- RaCeF<sub>6</sub> [R-3m]: r2SCAN meta-GGA density 5.69 g cm⁻³, decomposition energy (negative if stable) 71 meV/atom, E<sub>coh</sub> 5.36 eV per atom